First-principles data

[r2SCAN] Rh3CaB2 [P6/mmm], V_Ca⁰ defect, Ca-rich limit: formation energy = 1.8 eV
[r2SCAN] (0 0 1) PtSi surface [P4/nmm], terminated by Pt over Si: Pt surface-atom displacement along the outward normal, referenced to the slab center = -0.15 angstrom
[r2SCAN with HSE06 band edges] BeAg2SiS4 [I-4], Sr_Ag defect, Wyckoff position 2c at (0, 0.5, 0.25), growth conditions giving the defect its lowest formation energy: formation energy with the Fermi level at midgap = 1.80 eV
[r2SCAN with HSE06 band edges] VZnAgO4 [I-4], Zn_Ag defect, reservoirs: phases into which the host would decompose (remark: further charges may be stable): formation energy with the Fermi level at midgap = 0.95 eV
[DD-RSH-CAM] Ga2Te3 [Cc], Sn_Ga defect, 4a (0.03, 0.25, 0.5): charge-state transition level (1+/0) referenced to the VBM = 0.92 eV, charge-state transition level (1+/0) under the CBM = 0.57 eV, charge-state transition level (0/1−) referenced to the VBM = 0.93 eV, charge-state transition level (0/1−) under the CBM = 0.56 eV
[r2SCAN] (1 0 0) AlAuV surface [P4/nmm], terminated by AlAuV over AlAuV: magnetic moment within the atomic spheres of the uppermost V atoms = 2.05 μB
[r2SCAN] (1 1 0) Ti3P surface [P4_2/n], terminated by 2 Ti over TiP: workfunction = 3.2 eV
[r2SCAN] (1 0 0) VK2O2F3 surface [Pnma], terminated by a half-occupied layer of F over KF, from the bulk band edges: valence band maximum below the vacuum level = 6.3 eV